| crystal | symmetry | functional | mean atomic volume [Å3/atom] |
|---|---|---|---|
| Fe4Co4SiGe3 | Pm | PBEsol | 11 |